DFT results

| Formula | Space group | System | Theory | Remark | net spin magnetic moment per cell [Bohr magnetons] | Maximum spin magnetic moment on a single atom [Bohr magnetons] |
|---|---|---|---|---|---|---|
| Mg<sub>3</sub>Zn<sub>5</sub>S<sub>5</sub>Te<sub>3</sub> | P3m1, No. 156 | neutral O interstitial defect, 48-atom cell | DFT-r2SCAN | doubtful | 0.423 | 0.070 |
| bixbyite In2O3 | Ia-3 | Ag substituting for In (site 1 of 2), 1 in 16 | r2SCAN+D3(BJ)-ATM | - | 2 | 0.760 |
| InAl<sub>2</sub>N<sub>3</sub> | R3, No. 146 | Sn atom occupying an Al lattice site (site 2 of 2), 1 in 8 | DFT-r2SCAN | doubtful | 0.125 | 0.031 |
| CrPS<sub>3</sub>Te | - | Zn atom occupying a Cr lattice site in a sheet, 1 in 6 | DFT (LDA) | - | 14 | 2.928 |
| GeSiN2O | Cc | Ga substituting for Si, 25% Ga | BLYP | - | 1 | 0.281 |
| MoOCl<sub>4</sub> | I4, No. 79 | vanadium atom occupying a Mo lattice site, 1 in 4 | r2SCAN+D3(BJ) | - | 1 | 0.425 |
| Mg<sub>2</sub>GeO<sub>4</sub> | Pbam, No. 55 | neutral Mg monovacancy, 28-atom cell | rVV10 | - | 2 | 0.508 |
| La<sub>2</sub>SiO<sub>5</sub> | P2<sub>1</sub>/c, No. 14 | Sr atom occupying a La lattice site (7-fold site), 1 in 8 | HLE17 | - | 1.007 | 0.687 |
| Al6C3N2 | R-3m | Pt substituting for Al (next to 1 C and 3 N), 1 in 24 | DFT (LDA) | doubtful: the moment doesn't fit the electron count, so bands are partly filled on this k-mesh | 0.844 | 0.310 |
| ZrGeO<sub>4</sub> | I4<sub>1</sub>/a, No. 88 | Rh atom occupying a Zr lattice site, 1 in 8 | SCAN+rVV10 | - | 0.999 | 0.656 |
| ScAl<sub>2</sub>N<sub>3</sub> | P-6m2, No. 187 | Hg atom occupying an Al lattice site (site 1 of 3), 1 in 12 | DFT-r2SCAN | - | 1 | 0.180 |
| HfCrRuAl | F-43m, No. 216 | Mo atom occupying a Cr lattice site, 1 in 8 | DFT-r2SCAN | doubtful: the moment doesn't fit the electron count, so bands are partly filled on this k-mesh | 23.78 | 3.265 |